## In4Sn4Bi3Sb in P-43m
MS-B86bl results
remark: doubtful
electronic DOS in a window of about ±0.4 eV centered on the Fermi energy: 0.319 states/eV per atom

## Ba2MnZnO2SeS in P3m1, keeping the Sr2MnZnO2SeS lattice
DFT (PBEsol) results
remark: doubtful: the gap is so narrow that the bands may be crossed or inverted
computed band-gap energy: 0.07 eV